According to LDA, orthorhombic In2 S1 Te1 in Pmn2_1 (+2% [001] uniaxial strain) (remark: doubtful: it relaxed to a cell whose proportions differ from the given one's by over 8%) has an atomic volume of 26.7 Å^3/atom.